Computed values

Ru<sub>2</sub>Al<sub>3</sub> in I4/mmm, Y in solid solution, chemical potentials bounded by the elemental phases or spontaneous vacancy formation, competing compounds not considered / DFT-r2SCAN (remark: this method missed its lab check; this route is in doubt) / equilibrium activation energy of diffusion by Ru vacancies, from its most stable site (Ru-rich): 7.62 eV / equilibrium activation energy of diffusion by Al vacancies, from its most stable site (Ru-rich): 3.40 eV / equilibrium activation energy of diffusion by Ru vacancies, from its most stable site (Al-rich): 3.17 eV / equilibrium activation energy of diffusion by Al vacancies, from its most stable site (Al-rich): 5.33 eV
RuSi in Pm-3m, Ge in solid solution, chemical potentials bounded by the elemental phases or spontaneous vacancy formation, competing compounds not considered / RPBE on r²SCAN geometries (remark: the same calculation in r2SCAN missed its lab check; may not be converged with the cell's size; this route is in doubt) / equilibrium activation energy of diffusion by Ru vacancies, from its most stable site (Ru-rich): 7.13 eV / equilibrium activation energy of diffusion by Ru vacancies, from its most stable site (Si-rich): 5.71 eV